Q: What does DFT (PBEsol) give for a (100)-oriented surface of Ba$_{3}$Ge$_{2}$ (P4$_{3}$2$_{1}$2) (9.4 Å slab)?
A: The surface formation energy is 0.60 J m-2.

Q: What does PBE+D3(BJ) give for a sheet of HfSnS2Se2 (P2/m) (2 layers)?
A: The E$_{vac}$ − E$_{F}$ is 5.92 eV.

Task: estimate the PET-OMat-S+D3(BJ) (machine-learned potential) result for neutral Li at an interstitial site (Li$_\text{i}$) in zinc(II) sulfide (I-4m2) (Zn-rich chemical potentials, 32 atoms per supercell, biaxial ε$_{∥}$ = -1.5% in (001)).
Answer: formation energy E$_{f}$ -0.38 eV

Q: What does AM05 give for Cd$_{2}$AsP$_{3}$ (C2)?
A: The calculated max. energy gap near E$_{F}$ is 0.669 eV and the calculated energy separation between the highest filled and lowest empty states is 0.669 eV.

Q: What does DFT (PBEsol) give for CuSiO3 (Cm)?
A: The electronic DOS in a window of about ±0.4 eV centered on the Fermi energy is 0.427 states/eV per atom, the degree of spin polarisation around E$_{F}$ is -43.43 % and the highest spin moment of any atom is 0.470 Bohr magnetons.

Task: estimate the DFT (PBE) result for a (11-20)-oriented surface of AlB$_{2}$P$_{3}$ (P3m1) (8.5 Å slab).
Answer: electron affinity (EA) 4.70 eV

Q: What does HSE06@PBE give for a sheet of Mo2Te3S (Cm) (1 layer)?
A: The calculated min. direct gap is 1.583 eV.

Task: estimate the DFT (PBE) result for a (110)-oriented surface of Sr$_{2}$SeS (P4/mmm) (15.5 Å slab).
Answer: electron affinity (EA) 2.19 eV